Computed values

formula & system & method & ε$_s$ \\
\hline
PbSb2O6-type strontium metaantimonate & (0001) biaxial strain, ε = -1.5% & GGA-PBE & 9 \\